Q: What does r2SCAN molecular dynamics give for one impact of a neutral 35 eV Ar atom on F-modified Si(100) (13.5 F nm⁻² added to the bare p(2×2) buckled-dimer reconstruction) (incident normal to the surface, aimed at a point 0.1 Å from the highest Si atom, on a line 1.30 Å from F 0.8 Å above the top and 1.50 Å from F 0.6 Å above the top, slab at 0 K, depths below the host's highest atom, with negative values above it) (remark: one trajectory, not a mean)?
A: The slab kinetic energy at 53 fs is 19.08 eV, the slab kinetic energy at 73.4 fs is 13.04 eV, the slab kinetic energy at 92.7 fs is 11.46 eV, the slab kinetic energy at 111.5 fs is 9.70 eV, the slab kinetic energy at 153.7 fs is 8.03 eV and the slab kinetic energy at 403 fs is 7.78 eV.

Q: What does r2SCAN molecular dynamics give for one impact of a neutral 25 eV Ar atom on hydroxylated monoclinic HfO2(-111), with 2.3 terminal OH and 2.3 bridging OH per nm², after 4.6 exchanges per nm² of OH for Cl (incident along the normal, aimed at a point 0.1 Å from the highest Hf atom, on a line that passes 1.97 Å from Cl 1.2 Å above the top and 0.10 Å from Hf 0.3 Å below the top, slab at 0 K, depths below the host's highest atom, negative above it) (remark: the total energy wasn't well conserved; one trajectory, not a mean)?
A: The slab kinetic energy at 36.3 fs is 8.12 eV, the slab kinetic energy at 47.8 fs is 11.14 eV, the slab kinetic energy at 57 fs is 9.92 eV, the slab kinetic energy at 66 fs is 9.31 eV, the slab kinetic energy at 75.1 fs is 8.54 eV and the slab kinetic energy at 117.7 fs is 4.65 eV.